DFT results

Compound  Space group  Case  Theory  Result  experimental value
alpha′-InAg3  -  under uniaxial strain of +3% in the [001] direction  MACE-MPA-0 (machine-learned potential)  lowest zone-center optical phonon frequency (negative if imaginary) 75.44 cm⁻¹  -
ZrS2  P-3m1, No. 164  under biaxial strain of -2.25% in the (0001) plane, other dimensions fixed  PBE+D3(BJ)  lowest zone-center optical phonon frequency (negative if imaginary) 159.4 cm⁻¹; ⟨ε_∞⟩ 11.38  unstrained ZrS2 (P-3m1): electronic permittivity = 9.23 (in the basal plane, infrared reflectivity)